According to HSE12s, the Ti3Ni3Ge2Si (10-10) surface (space group #189) (5.3 Å film) has a WF of 3.65 eV.

According to DFT-HSE06, a (10-10) thin film of Sr2Zn6Ga3 (about 13 Å thick (on the ordered crystal's own axes), with Tl for the outermost Ga) (remark: doubtful) has a WF of 3.38 eV.

According to DFT-HSE06, the Ta2WCu (110) surface (space group #123) (4.6 Å film) has a WF of 4.59 eV.

According to DFT-r2SCAN, the TaCo (10-10) surface (space group #194) (4.3 Å film) has a WF of 4.33 eV.

According to DFT (LDA), the Mg2Zn2Al (100) surface (space group #127) (6.6 Å film) has a WF of 3.92 eV.

According to DFT-HSE06, the Fe2Al (110) surface (space group #139) (10.1 Å film) has a WF of 4.66 eV.

At the DFT-PBEsol level, the (11-20) surface of InBi (space group P-6m2) (15.4 Å film) shows a WF of 3.86 eV.

According to DFT-HSE06, the (010) surface of Rh2AsBi (space group P21/c) (9.8 Å film) has a WF of 4.58 eV.